{"compound": "B2 TiZn", "space_group": "Pm-3m", "system": "+0.8% biaxial strain in the (001) plane", "method": "WC", "strain energy E_s [meV per atom]": 0.537, "average in-plane stress (σ_xx + σ_yy)/2 (tensile > 0) [GPa]": 0.777}
{"compound": "ordered Cd0.5Hg0.5Se0.75Te0.25", "space_group": "Pm", "system": "shear strain of +2.25% between the [100] and [001] directions", "method": "PBEsol", "strain energy E_s [meV per atom]": 0.562, "shear stress [GPa]": 0.267}
{"compound": "BaWF6", "space_group": "Fm-3m", "method": "PBEsol", "electronic DOS in a window of about ±0.2 eV centered on the Fermi energy [states/eV per atom]": 1.804}
{"compound": "ordered Mg0.5Hg0.5Se", "space_group": "R3m", "system": "+0.8% (0001) biaxial strain", "method": "PBE", "lowest optical phonon frequency at Γ (imaginary shown as negative) [1/cm]": 33.52}
{"compound": "ordered CoAuIn1.5Al1.5", "space_group": "Pm", "method": "MACE-MPA-0 (machine-learned potential)", "enthalpy of formation [eV per atom]": -0.2}
{"compound": "La2TiFeO6", "space_group": "Fm-3m", "method": "LDA", "net magnetic moment μ [μB/atom]": 0.4}
{"compound": "WRe3", "space_group": "P4/mmm", "method": "PBE", "enthalpy of formation [eV per atom]": 0.2}
{"compound": "Au5HCl4", "space_group": "I4/mmm", "system": "cell parameters taken from Au5HBr4", "method": "HSE03", "calculated smallest direct gap [eV]": 1.043}
{"compound": "ordered Ge0.3Si0.7", "space_group": "Cm", "system": "+2.4% uniaxial deformation along [100]", "method": "PET-OMAD-S (machine-learned potential)", "V/N [Å3/atom]": 21}
{"compound": "Cu2Sb2Se5", "system": "freestanding sheet, biaxial in-plane strain ε = -1%", "method": "PBE", "mean NN distance [Å]": 2.682, "vertical distance between the top and bottom atoms [Å]": 12.73, "d_min(Cu–first shell) [Å]": 2.603, "maximum first-shell Cu–neighbour separation r_max [Å]": 2.647}
{"compound": "LiCuTi4S8", "space_group": "F-43m", "system": "-1% uniaxial deformation along [111]", "method": "PBE", "V/N [Å3/atom]": 18}
{"compound": "SnSiGe2", "space_group": "R3m", "method": "PET-OMat-S (machine-learned potential)", "V/N [Å3/atom]": 26}